First-principles data

LDA on r²SCAN+rVV10 geometries run on rhombohedral HfO2 (111) slab model (space group R3, No. 146, 4 cation layers, no substrate), planes indexed in a 5.1 Å × 5.1 Å × 5.1 Å cell, no surface passivation, +/− faces refer to the polarization as cleaved (remark: not checked against measurements) finished: E(parent bulk) − E(monoclinic P21/c bulk) = 182.9 meV per cation
HSE06 on r²SCAN+rVV10 geometries run on freestanding (110)-oriented cubic Fm-3m ZrO2 thin film with a thickness of 8 cation layers, zero adsorbate coverage (remark: not checked against measurements) finished: E(parent bulk) − E(monoclinic P21/c bulk) = 169.9 meV per cation
r²SCAN+rVV10 run on a free-standing (111) film of 5 cation layers cut from polar orthorhombic (Pca21) Hf0.5Zr0.5O2, polar axis c, Hf and Zr in alternate planes, bare (remark: not checked against measurements) finished: E(parent bulk) − E(monoclinic P21/c bulk) = 38.7 meV per cation, E_vac at the face with positive polarisation charge referenced to E_vac at the face with negative polarisation charge = -1.90 eV